With r2SCAN+rVV10//rev-vdW-DF2, we obtain for HCHO(ads) → HCO(ads) + H(ads) on Ru(0001) with 1.3 nm⁻² of preadsorbed 2,4-dimethylpentadienyl (1.59 nm² cell, dmpd: 2,4-dimethylpentadienyl) (remark: the same calculation in rev-vdW-DF2 missed its lab check on clean surfaces' barriers; the clean surface's cell may differ in width) an E_TS(covered) − E_TS(clean), both relative to the gas phase of 0.09 eV.

Calculations on the reaction Si3H8* + Cl* → SiH3SiH2SiH2* + HCl* on Si-terminated IrSi(011) (axes b < a < c) precovered with 7.6 Cl per nm² (1.57 nm² cell) with r2SCAN+rVV10//rev-vdW-DF2 (remark: the same calculation in rev-vdW-DF2 missed its lab check on clean surfaces' barriers; the layer rearranges into a higher form than its reference, and a lower one may exist; it binds differently on the clean surface; the clean surface's value is doubtful) yield an E_TS(covered) − E_TS(clean), both relative to the gas phase of 2.86 eV.

With rev-vdW-DF2, we obtain for the reaction SiCl* → Cl* + Si* on Si-terminated tetragonal WSi2(112) precovered with 12.1 O per nm² (1.24 nm² cell) (remark: this method missed its lab check on clean surfaces' barriers; the barrier may be far too high, as the path may not begin at the reactant's lowest pose; the saddle has no imaginary mode on a rigid slab; the surface itself rearranges; the layer rearranges into a higher form than its reference, and a lower one may exist; may include a further rebuilding of the surface) an E_TS(covered) − E_TS(clean), both relative to the gas phase of 0.74 eV.

With RPBE//rev-vdW-DF2, we obtain for the reaction Ir(EtCp)(CO)2* → Ir(CO)2* + (EtCp)* on Ir(111) precovered with 5.6 CO per nm² (1.61 nm² cell) (remark: it binds differently on the clean surface) an E_TS(covered) − E_TS(clean), both relative to the gas phase of 1.79 eV.